DFT results

compound, symmetry, case, method, remark, result
Mg2Sc3Hf, P4/mmm, "Cu substituting for Mg, 1 in 8", M11-L, -, N(E) within ~0.4 eV of E_F 0.793 states/eV per atom
Au6AgIn3, "P2_1/m, No. 11", "neutral In vacancy defect (Vac_{In}) (next to 1 Ag and 8 Au), periodic cell with 40 atoms", HSE06, -, N(E) within ~0.4 eV of E_F 0.278 states/eV per atom
La5Pt2Sn, "Fmmm, No. 69", -, HSE06, -, N(E) within ~0.4 eV of E_F 0.751 states/eV per atom
Ge3Sb2SeTe5, "Cm, No. 8", "neutral Cu interstitial (Cu_{i}), periodic cell with 33 atoms", r²SCAN, -, N(E) within ~0.4 eV of E_F 0.352 states/eV per atom
Mg2VO4, Fd-3m, "Pd substituting for V, 1 in 4", HSE06, doubtful: the result may owe much to the strain of another method's geometry, N(E) within ~0.4 eV of E_F 0.068 states/eV per atom
Ir3Si, "I4/mcm, No. 140", "Ta substitutional on Ir (Ta_{Ir}) (13-fold site), 1 out of 24", r²SCAN, -, N(E) within ~0.4 eV of E_F 0.494 states/eV per atom
NbNiB2, "Pnma, No. 62", "Al substitutional on Ni (Al_{Ni}), 12.5% Al substitution", SCAN+rVV10, -, N(E) within ~0.4 eV of E_F 0.346 states/eV per atom
CuFeCo4Se8, "I-4m2, No. 119", -, r²SCAN, not the ground state; doubtful, N(E) within ~0.4 eV of E_F 0.358 states/eV per atom; spin polarisation in the vicinity of the Fermi level -12.59 %
Mo3VSe6Te2, "Cm, No. 8", "Al substitutional on Mo (Al_{Mo}) (next to 6 Se), 1 out of 6", r2SCAN+rVV10, -, N(E) within ~0.4 eV of E_F 0.398 states/eV per atom; spin polarisation in the vicinity of the Fermi level 13.20 %; M_tot per cell 3.942 Bohr magnetons; maximum atom-resolved spin moment 1.351 Bohr magnetons
Sr3Nb4O12, "Im-3, No. 204", "Ta substitutional on Nb (Ta_{Nb}), 1 out of 8", r2SCAN+SOC, -, N(E) within ~0.4 eV of E_F 0.180 states/eV per atom
NiHfP2, "P4/nmm, No. 129", -, HSE03, "doubtful: the average over energy may be far from the value at the Fermi level itself, and can even change the other way", N(E) within ~0.4 eV of E_F 0.290 states/eV per atom
HfZr3STe7, P3m1, "neutral Zr vacancy (site 2 of 3), 48-atom cell", HISS, -, N(E) within ~0.4 eV of E_F 0.197 states/eV per atom
Ni6InSb, P-6m2, -, r²SCAN, -, N(E) within ~0.4 eV of E_F 0.873 states/eV per atom
Sr2Pd4Zn5, Fmmm, -, r²SCAN, -, N(E) within ~0.4 eV of E_F 0.338 states/eV per atom
Ba3MnN3, "P6_3/m, No. 176", -, r²SCAN, "doubtful: the cells may be in different spin or electronic states, so their differences needn't come from the stated change", N(E) within ~0.4 eV of E_F 0.392 states/eV per atom; spin polarisation in the vicinity of the Fermi level 54.20 %; maximum atom-resolved spin moment 1.204 Bohr magnetons
MnCo2Ge, "P4/mmm, No. 123", "Si substitutional on Ge (Si_{Ge}), 12.5% Si substitution", PBEsol, -, N(E) within ~0.4 eV of E_F 0.461 states/eV per atom; spin polarisation in the vicinity of the Fermi level 50.59 %; M_tot per cell 40.01 Bohr magnetons; maximum atom-resolved spin moment 2.983 Bohr magnetons
D022 NbPd3, "I4/mmm, No. 139", "Au substitutional on Pd (Au_{Pd}) (site 1 of 2), 1 out of 27", r²SCAN, -, N(E) within ~0.4 eV of E_F 0.483 states/eV per atom
RuNi3Si4, "R3, No. 146", "neutral O interstitial (O_{i}), periodic cell with 32 atoms", PBEsol, doubtful: this method may have relaxed the cell to another structure than the given one, N(E) within ~0.4 eV of E_F 0.280 states/eV per atom
SrLa5In6, "Immm, No. 71", "neutral Sr on the La site (Sr_{La}) (site 2 of 3), periodic cell with 24 atoms", HSE06, -, N(E) within ~0.4 eV of E_F 0.523 states/eV per atom
InAl5, "P4/mmm, No. 123", -, HSE06, doubtful, N(E) within ~0.4 eV of E_F 0.337 states/eV per atom
Ba2V5O9, "P4/mmm, No. 123", "neutral Ba vacancy defect (Va_{Ba}), periodic cell with 32 atoms", r2SCAN+rVV10, -, N(E) within ~0.4 eV of E_F 0.356 states/eV per atom
NbTeSe, "Cm, No. 8", -, r2SCAN+D3(BJ)-ATM, -, "N(E) within ~0.4 eV of E_F 0.729 states/eV per atom; E_mix (ref. NbSe2 and NbTe2, both R3m) 7.988 meV/atom"
MoCuAl10, P-1, "neutral Al vacancy (next to 10 Al, 1 Cu and 1 Mo), 36-atom cell", HSE06, -, N(E) within ~0.4 eV of E_F 0.384 states/eV per atom
PdAl2, Pnma, "Cd substituting for Al (10-fold site), 1 in 16", r²SCAN, -, N(E) within ~0.4 eV of E_F 0.158 states/eV per atom
Sc3RhPt3, "R-3, No. 148", "Zr substitutional on Sc (Zr_{Sc}), 16.7% Zr substitution", r2SCAN+SOC, -, N(E) within ~0.4 eV of E_F 0.494 states/eV per atom
La2Ir5B4, Fmmm, "Co substituting for Ir (site 2 of 3), 1 in 15", OFR2, -, N(E) within ~0.4 eV of E_F 0.306 states/eV per atom
Mg2Pt5Sb, Pbam, -, r2SCAN+SOC, -, N(E) within ~0.4 eV of E_F 0.354 states/eV per atom
PdNi4Cu3, "P2/c, No. 13", -, WC, -, N(E) within ~0.4 eV of E_F 1.235 states/eV per atom; maximum atom-resolved spin moment 0.486 Bohr magnetons
1T-PdTe2, -, "Cd substitutional on Pd (Cd_{Pd}), 16.7% Cd substitution", LDA (VWN), -, N(E) within ~0.4 eV of E_F 0.503 states/eV per atom
HfZr2Ti5N8, R3m, "O substituting for N (site 6 of 8), 4.17% O", PBEsol, -, N(E) within ~0.4 eV of E_F 0.386 states/eV per atom
AgHgF6, "P-1, No. 2", "neutral F vacancy defect (Vac_{F}) (site 2 of 3), periodic cell with 32 atoms", r²SCAN, "doubtful: the average over energy may be far from the value at the Fermi level itself, and can even change the other way", N(E) within ~0.4 eV of E_F 0.214 states/eV per atom
Nb2Mn3Rh, "P6_3/mmc, No. 194", "neutral Nb on the Rh site (Nb_{Rh}), periodic cell with 36 atoms", PBEsol, -, N(E) within ~0.4 eV of E_F 1.158 states/eV per atom